Crystal, Symmetry, Theory, Density [g/cm³], Mean distance to the nearest neighbour [Å], Lattice constant a [Å], Mean distance from the V site to its 14 nearest neighbours [Å]
cubic V₆PtAl, Pm3̄, r²SCAN, 8.036, 2.448, 4.777, 2.776